[PBEsol ΔSCF on r2SCAN+rVV10 geometries] hydroxylated monoclinic HfO2(-111), with 2.3 terminal OH and 2.3 bridging OH per nm², surface Hf atom (bonded to 6 O, and to O of the adsorbate; 1.6 Å below the adsorbate-free surface's top heavy atom; one of 2 alike) beside the adsorbed product of the step O-H* + Si(nPr)(OMe)3 → O-Si(nPr)(OMe)2* + MeOH, coverage 0.76 per nm² (remark: its lab check passed, but had no case like this; its calibration, in a metal, may not carry over; the product may have lower forms; less sure for a transition metal in a compound): binding energy Eb of the hafnium 4f7/2 level with respect to the vacuum level of the surface without adsorbates (calibrated to one measured line) = 21.10 eV